Calculated properties

With GGA-PBEsol, we obtain for GaLa2Ca (#99) a bulk modulus of 29 GPa.

Calculations on AgAuSr (#187) with optB88-vdW yield a bulk modulus of 49 GPa.

With N12, we obtain for Cs2SiCl5I (#107) a bulk modulus of 8 GPa.

With GGA-PBEsol, we obtain for KTaSe2 (P-6m2) a bulk modulus of 66 GPa.

With GGA-PBEsol, we obtain for Al2In2PSb3 (#25) a bulk modulus of 53 GPa.

With GGA-PBEsol, we obtain for Al2Ga4BP7 (#160) a bulk modulus of 91 GPa.

Calculations on aluminium vanadate (#216) with GGA-PBEsol yield a bulk modulus of 100 GPa.

Calculations on CrReB2 (#38) with GGA-PBEsol yield a bulk modulus of 351 GPa.

Calculations on AuPdTi2La (#107) with GGA-PBEsol yield a bulk modulus of 108 GPa.

Calculations on GaTlO2Cl2 (#15) with HSE06+D3(BJ) yield a bulk modulus of 41 GPa.

Calculations on TiIr (P4/mmm) with GGA-PBEsol yield a bulk modulus of 250 GPa.

Calculations on MoW3 (#223) with PET-OMAD-S (machine-learned potential) yield a bulk modulus of 294 GPa.

Calculations on ZrNaRb2OF5 (#107) with GGA-PBEsol yield a bulk modulus of 39 GPa.

Calculations on TlCaO6Cl (#149) with GAM yield a bulk modulus of 83 GPa.

Calculations on ZnBe3S3Se (#160) with GGA-PBEsol yield a bulk modulus of 85 GPa.

With GGA-PBEsol, we obtain for W3Zr2TaC3 (#156) a bulk modulus of 246 GPa.